α-Ge, Pt at a substitutional site (Pt_Ge), at the measured lattice, charge +1, spin 1/2, about C3v symmetry, nucleus: Ge with 1 Pt at 2.41 Å and 3 Ge at 2.44 to 2.48 Å, 2.41 Å from the atom with the most spin, mean of 3 alike
functional: PBEsol on HSE06 geometries
remark: sensitive to the k-mesh; rough, as it's sensitive to the k-mesh; the isotropic part lacks core polarization
isotropic hyperfine coupling A_iso of the ⁷³Ge nucleus: -4.26 MHz
⁷³Ge anisotropic hf coupling A_aniso (A∥ = A_iso + 2A_aniso): -1.08 MHz

rutile GeO2, Ni substituting for Ge (Ni_Ge), charge -1, spin 1/2, about D2h symmetry, nucleus: Ge with 6 O at 1.87 to 1.94 Å, 3.4 Å from the atom with the most spin, mean of 4 alike
functional: r2SCAN on HSE06 geometries
remark: the isotropic part lacks core polarization
isotropic hyperfine coupling A_iso of the ⁷³Ge nucleus: -1.64 MHz
⁷³Ge anisotropic hf coupling A_aniso (A∥ = A_iso + 2A_aniso): -0.06 MHz